Computed values

Q: What does r2SCAN give for an O atom (neighbours Ga at 1.86 Å (which has 4 O), In at 2.10 Å (5 O), In at 2.10 Å (4 O); 2.46 Å from the defect) at interstitial H (charge 0; as H on metal; nearest metals Zn at 1.8 Å, In at 2.2 Å, In at 3.0 Å, Zn at 3.1 Å and Zn at 3.3 Å) in amorphous InGaZnO4 of low density (5.53 g/cm³) (remark: a learned potential made the glass; the structure isn't a minimum in HSE06; this form is never the stable one in HSE06)?
A: The ¹⁷O isotropic hyperfine coupling constant is -20.2 MHz, the principal ¹⁷O HFCC (smallest in magnitude) is -11.4 MHz, the ¹⁷O hyperfine coupling A_yy (intermediate-magnitude principal value) is -11.5 MHz and the largest-magnitude principal value of the ¹⁷O hyperfine tensor is -37.8 MHz.